Computed values

We ran DFT-LDA on Rb2SnH6 (P-3m1) and found that its calculated direct gap E$_{g}$,dir is 0.917 eV.

When Ti5ZnAl4 (P4/mmm) is calculated with r2SCAN+rVV10 (remark: doubtful: it includes the strain energy of another functional's geometry), the enthalpy of formation is -0.4 eV/atom.

We ran HSE06+D3 on TiAs$_{2}$S$_{6}$ (R3, rhombohedral) and found that its calculated E$_{g}$ is 2.2 eV.

We ran SevenNet-l3i5 (machine-learned potential) on CdCu2SiS4 (Pmn21) and found that its lowest zone-centre optic mode frequency (negative when imaginary) is 49.13 cm-1.

When TiLuNO$_{2}$ (I2$_{1}$2$_{1}$2$_{1}$, orthorhombic) is calculated with DFT (PBEsol), the electron effective mass m* is 0.70 m₀.

We ran TASK on Ge$_{3}$S$_{5}$Se (Cm, monoclinic) and found that its calculated direct gap E$_{g}$,dir is 0.990 eV.

We ran DFT-LDA on Ca2CrMoO8 (I-4m2) and found that its electron effective mass m* is 1.52 m₀.

We ran OFR2 on GeTa3C3Sn (Amm2) (remark: doubtful: it includes the strain energy of another functional's geometry) and found that its enthalpy of formation is 0.3 eV/atom.

We ran DFT (r2SCAN) on Ba2CaCl6 (P-62m) and found that its lowest zone-centre optic mode frequency (negative when imaginary) is 65.27 cm-1, its mean high-frequency relative permittivity is 3.179, its directionally averaged long-wavelength refractive index is 1.783 and its double refraction (n$_{e}$ − n$_{o}$) is -0.027.

When Cu$_{3}$ScY$_{2}$O$_{6}$ (C2/m, monoclinic) is calculated with hybrid DFT (HSE06), the enthalpy of formation is -2.5 eV/atom.

We ran AM05+U on AgCuFr$_{2}$S$_{3}$O (Cm, monoclinic) and found that its average volume per atom is 34 Å³/atom.

When 2H-tungsten(IV) selenide (P6$_{3}$/mmc, hexagonal) ([11$\bar{2}$0]–[0001] shear strain: +4.5%) is calculated with HSE06+D3, the calculated E$_{g}$ is 1.5 eV. In the lab, unstrained WSe2 (layer-type, P63/mmc) shows a band gap of 1.2 eV.